Computed values

formula & space group & case & method & remark & ¹¹⁹Sn isotropic hyperfine parameter [MHz] & ¹¹⁹Sn dipolar hyperfine coupling T (A∥ = a_iso + 2T) [MHz] \\
\hline
rutile tin dioxide & P42/mnm & defect pair of an Al atom occupying a Sn lattice site and a N atom occupying an O lattice site, charge -1, spin 1/2, about C2v symmetry, nucleus: Sn with 6 O at 2.04 to 2.07 Å, 4.78 Å from the atom with the most spin & r2SCAN on HSE06 geometries & the isotropic part lacks core polarization & 42.3 & 0.86 \\